At the r²SCAN+rVV10 level, an YB12(100)/SrO(100) junction (remark: this method failed a lab check: work of separation) shows a work per unit area to separate the interface into two free surfaces of 1.84 J/m².
According to r²SCAN+rVV10, a WSe2(0001)/Ba5Nb4O15(0001) junction has a work per unit area to separate the interface into two free surfaces of 0.384 J/m², a minimum distance across the interface d_min of 3.42 Å and an interface dipole of 0.421 eV.
According to r²SCAN+rVV10, a TiSi2(010) (Cmcm)/TiCoSb(110) junction (remark: this method failed a lab check: work of separation) has a work per unit area to separate the interface into two free surfaces of 2.86 J/m².
At the r²SCAN+rVV10 level, a K2Te(111)/AgGaS2(103) junction shows a work per unit area to separate the interface into two free surfaces of 0.481 J/m², a minimum distance across the interface d_min of 2.59 Å and an interface dipole of -2.57 eV.
At the r²SCAN+rVV10 level, a LiBr(110)/CuGaSe2(110) junction shows a work per unit area to separate the interface into two free surfaces of 0.599 J/m², a minimum distance across the interface d_min of 2.54 Å and an interface dipole of -0.764 eV.
At the r²SCAN+rVV10 level, Fm-3m Na2S(111) on P21/m PbTi3O7(001) shows a work per unit area to separate the interface into two free surfaces of 0.679 J/m², a minimum distance across the interface d_min of 2.37 Å and an interface dipole of -2.13 eV.
At the r²SCAN+rVV10 level, a film of Pt(111) on SrMoO4(112) (scheelite type) (remark: this method failed a lab check: a work of adhesion's change between two substrates) shows a reversible work per unit area to separate the interface into two free surfaces of 0.700 J/m², an adhesion energy Wad (capped at twice the metal's surface energy) of 0.704 J/m² and an equilibrium contact angle of 132 degrees.
At the r²SCAN+rVV10 level, a Zr(0001)/Zr3Ge(110) junction shows a work per unit area to separate the interface into two free surfaces of 3.53 J/m², a minimum distance across the interface d_min of 2.93 Å and a contact potential difference of 0.653 eV.
At the r²SCAN+rVV10 level, Fm-3m RbF(100) on R-3m RbErS2(10-11) shows a work per unit area to separate the interface into two free surfaces of 0.248 J/m², a minimum distance across the interface d_min of 2.60 Å and an interface dipole of 0.0254 eV.
At the r²SCAN+rVV10 level, Os(0001) on MoC(10−11) (tungsten carbide structure) shows a reversible work per unit area to separate the interface into two free surfaces of 4.54 J/m², an adhesion energy Wad (capped at twice the metal's surface energy) of 4.54 J/m², an equilibrium contact angle of 75.7 degrees and a metal–substrate distance of 2.17 Å.
According to r²SCAN+rVV10, a SrSnO3(010)/SrTiO3(100) junction has a work per unit area to separate the interface into two free surfaces of 2.97 J/m², a minimum distance across the interface d_min of 1.95 Å and an interface dipole of -2.65 eV.
According to r²SCAN+rVV10, an Al(111)/Sc2O2S(0001) junction (remark: this method failed a lab check: work of separation) has a work per unit area to separate the interface into two free surfaces of 0.720 J/m².
According to r²SCAN+rVV10, a HoRh(110)/cubic ZnS(110) junction (remark: this method failed a lab check: work of separation) has a work per unit area to separate the interface into two free surfaces of 1.66 J/m².
At the r²SCAN+rVV10 level, a film of TiN(001) on ZrO2-terminated BaZrO3(001) (cubic perovskite type) (remark: this method failed a lab check: a work of adhesion's change between two substrates) shows a reversible work per unit area to separate the interface into two free surfaces of 0.900 J/m², an adhesion energy Wad (capped at twice the metal's surface energy) of 0.902 J/m² and an equilibrium contact angle of 120 degrees.
At the r²SCAN+rVV10 level, a monoclinic Al2O3(100)/monoclinic Ga2O3(100) junction shows a work per unit area to separate the interface into two free surfaces of 2.05 J/m², a minimum distance across the interface d_min of 1.92 Å and an interface dipole of 0.156 eV.
At the r²SCAN+rVV10 level, Pm-3m NiAl(110) on Ia-3 Sc2O3(110) (remark: this method failed a lab check: work of separation) shows a work per unit area to separate the interface into two free surfaces of 1.25 J/m².
At the r²SCAN+rVV10 level, a CaWO4(112)/LaVO4(001) junction shows a work per unit area to separate the interface into two free surfaces of 0.906 J/m², a minimum distance across the interface d_min of 2.26 Å and an interface dipole of 0.370 eV.
According to r²SCAN+rVV10, Fm-3m TiC(100) on F-43m ZnS(110) (remark: this method failed a lab check: work of separation) has a work per unit area to separate the interface into two free surfaces of 0.550 J/m².
At the r²SCAN+rVV10 level, an AlN(11-20)/LiZnN(110) junction shows a work per unit area to separate the interface into two free surfaces of 1.37 J/m², a minimum distance across the interface d_min of 1.91 Å and an interface dipole of 0.747 eV.
According to r²SCAN+rVV10, a WO3(001)/SnO(001) junction has a work per unit area to separate the interface into two free surfaces of 0.554 J/m², a minimum distance across the interface d_min of 2.98 Å and an interface dipole of 2.24 eV.
According to r²SCAN+rVV10, a HfTe3(001)/SrTiO3(100) junction (remark: this method failed a lab check: work of separation) has a work per unit area to separate the interface into two free surfaces of 0.432 J/m².
According to r²SCAN+rVV10, a KF(100)/SnO(001) junction has a work per unit area to separate the interface into two free surfaces of 0.164 J/m², a minimum distance across the interface d_min of 3.85 Å and an interface dipole of -0.238 eV.
At the r²SCAN+rVV10 level, an InSb(110)/SiC2N4(110) junction shows a work per unit area to separate the interface into two free surfaces of 0.340 J/m², a minimum distance across the interface d_min of 2.25 Å and an interface dipole of -0.0933 eV.
At the r²SCAN+rVV10 level, a NaF(100)/CaF2(110) junction, fit 2 shows a work per unit area to separate the interface into two free surfaces of 0.508 J/m², a minimum distance across the interface d_min of 2.34 Å and an interface dipole of -0.0970 eV.
At the r²SCAN+rVV10 level, a HfW2(111)/TiSb2(112) junction shows a work per unit area to separate the interface into two free surfaces of 4.01 J/m², a minimum distance across the interface d_min of 2.79 Å and a contact potential difference of 0.296 eV.
According to r²SCAN+rVV10, a PbClF(001)/BaCu2O2(001) junction has a work per unit area to separate the interface into two free surfaces of 0.612 J/m², a minimum distance across the interface d_min of 2.21 Å and an interface dipole of 1.04 eV.
According to r²SCAN+rVV10, a LiBr(100)/FeAs2(101) junction has a work per unit area to separate the interface into two free surfaces of 0.329 J/m², a minimum distance across the interface d_min of 2.65 Å and an interface dipole of -0.687 eV.
At the r²SCAN+rVV10 level, a ZnSe(110)/orthorhombic BaTiO3(010) junction shows a work per unit area to separate the interface into two free surfaces of 1.04 J/m², a minimum distance across the interface d_min of 2.01 Å and an interface dipole of 1.83 eV.
At the r²SCAN+rVV10 level, a tetragonal ZrO2(100)/tetragonal HfO2(100) junction, fit 3 shows a work per unit area to separate the interface into two free surfaces of 3.58 J/m², a minimum distance across the interface d_min of 2.07 Å and an interface dipole of -0.241 eV.
According to r²SCAN+rVV10, a film of Cr(110) on Ti2N(101) (anti-rutile type) has a reversible work per unit area to separate the interface into two free surfaces of 3.21 J/m², an adhesion energy Wad (capped at twice the metal's surface energy) of 3.21 J/m², an equilibrium contact angle of 88.6 degrees and a metal–substrate distance of 1.96 Å.
At the r²SCAN+rVV10 level, a SnO(001)/KPrO2(10-14) junction shows a work per unit area to separate the interface into two free surfaces of 0.323 J/m², a minimum distance across the interface d_min of 3.62 Å and an interface dipole of 0.249 eV.
According to r²SCAN+rVV10, a NaI(100)/BAsO4(100) junction has a work per unit area to separate the interface into two free surfaces of 0.210 J/m², a minimum distance across the interface d_min of 2.47 Å and an interface dipole of 0.447 eV.